## WMoAs2I2 (space group P-6m2, #187)
rev-vdW-DF2 results
unit-cell edge length a: 3.414 Å
c-axis length: 12.90 Å
theoretical density: 8.716 g/cm^3
mean nearest-neighbour (NN) spacing: 2.686 Å

## YSc2InN4 (space group P4mm, #99)
DFT-PBE results
unit-cell edge length a: 3.303 Å
c-axis length: 9.395 Å
theoretical density: 5.663 g/cm^3
mean nearest-neighbour (NN) spacing: 2.247 Å

## Ta2NbSe2Te4 (space group Cm), +0.75% uniaxial strain along [001]
PBE+D3(BJ) results
unit-cell edge length a: 14.11 Å
lattice constant b: 3.523 Å
c-axis length: 9.054 Å
theoretical density: 8.777 g/cm^3
mean nearest-neighbour (NN) spacing: 2.642 Å
distance from niobium to the closest atom in its first coordination shell: 2.555 Å

## vacancy-ordered double perovskite Cs2WCl6 (space group Fm-3m, #225)
DFT-PBEsol results
remark: doubtful
unit-cell edge length a: 10.21 Å
observed: a = 10.27 Å (K2PtCl6 type, X-ray powder diffraction)

## AuInSSe (space group R3m, #160), pressure: 6 GPa
DFT-PBE results
unit-cell edge length a: 3.863 Å
c-axis length: 18.57 Å
theoretical density: 8.775 g/cm^3
mean nearest-neighbour (NN) spacing: 2.686 Å
distance from indium to the closest atom in its first coordination shell: 2.689 Å
distance from In to its farthest first-shell neighbor: 2.787 Å

## cubic BaZrO3 (space group Pm-3m)
DFT-PBEsol results
unit-cell edge length a: 4.191 Å
theoretical density: 6.240 g/cm^3
mean nearest-neighbour (NN) spacing: 2.269 Å
distance from zirconium to the closest atom in its first coordination shell: 2.095 Å
distance from Zr to its farthest first-shell neighbor: 2.095 Å
observed: a = 4.181 Å (cubic perovskite), density = 6.26 g/cm³ (cubic, theoretical density)

## HfWS5 (space group Pmn2_1, #31), pressure: 2.5 GPa
DFT-PBE results
unit-cell edge length a: 4.615 Å
lattice constant b: 4.843 Å
c-axis length: 15.95 Å
theoretical density: 4.869 g/cm^3
mean nearest-neighbour (NN) spacing: 2.309 Å
mean first-shell distance at the S site: 2.389 Å

## Ba3V2O5F2 (space group I4/mmm, #139)
PBE+U results
unit-cell edge length a: 4.041 Å
c-axis length: 22.62 Å